We ran r2SCAN ΔSCF on Si_As–Si_As in gallium(III) arsenide (GaAs) (charge 0, atom: As with 4 Ga at 2.43 to 2.47 Å, 4.0 Å from the defect) (remark: such values missed their lab check; the ground state's spin is unsure; one k-point can split like atoms by about 0.3 eV; less sure, as charge may have moved towards the hole) and found that its As 3d core-level shift relative to the perfect crystal is -0.23 eV and its final-state term of the As 3d CLS (referenced to the defect-free bulk) is -0.05 eV.